According to r2SCAN meta-GGA, YPd2P2 (I4/mmm) has a B0 of 143 GPa.
According to r2SCAN meta-GGA, MnCo3 (P4/mmm) has a spectral reflectance R(λ) at 450 nm of 54 %, a spectral reflectance R(λ) at 550 nm of 59 %, a spectral reflectance R(λ) at 633 nm of 56 % and a spectral reflectance R(λ) at 650 nm of 57 %.
At the r2SCAN meta-GGA level, CuGe3As4 (Pmn2_1) shows a shortest Cu–As bond length of 2.36 Å and a shortest Ge–As bond length of 2.46 Å.
At the r2SCAN meta-GGA level, Sc3Pt2Ga4 (C2/m) shows a perceptual lightness L* of 77, an a* (CIELAB colour) of 0.00, a CIE b* of 4 and a C* value in CIELAB color space of 4.
At the r2SCAN meta-GGA level, LaAu4Zn2 (I4/mmm) shows an E_form of -0.6 eV per atom.
At the r2SCAN+U+rVV10 level, AuVI6 (C2/m) shows an EFG Vzz (V) of 5.47 ×10²¹ V/m², an asymmetry parameter of the electric field gradient at V of 0.97, an abs(CQ) for V of 6.88 MHz and a highest V NQR frequency of 1.32 MHz.
At the r2SCAN meta-GGA level, V8Mo (I4/mmm) shows a D(EF) of 1.32 per eV per atom.
At the r2SCAN meta-GGA level, RuAs3O9 (P-1) shows a magnetic moment per atom of 0.0 μB per atom.